Computed values

| formula | symmetry | case | theory | remark | V/N [A^3/atom] |
|---|---|---|---|---|---|
| Cr$_{2}$Co$_{2}$SiGe | P$\bar{6}$m2 | 1 + 1 superlattice | LDA | doubtful | 11.0 |